{"formula": "rutile chromium dioxide", "case": "metal: Li, role: cathode", "xc": "r2SCAN", "mean voltage with Li down to 1.5 V [V]": 3.15, "capacity for Li down to 1.5 V [mAh/g]": 319, "change of volume with Li down to 1.5 V [%]": 23}
{"formula": "cesium silver fluoride Cs2AgF6", "sg": "I4/mmm", "xc": "r2SCAN", "mean voltage with Li down to 1.5 V [V]": 4.64, "capacity for Li down to 1.5 V [mAh/g]": 220, "change of volume with Li down to 1.5 V [%]": 3}
{"formula": "NiCr2O7 (nickel dichromate)", "sg": "P2_1", "case": "metal: Li, role: cathode", "xc": "r2SCAN+U", "mean voltage with Li down to 1.5 V [V]": 2.74, "capacity for Li down to 1.5 V [mAh/g]": 781, "change of volume with Li down to 1.5 V [%]": 2}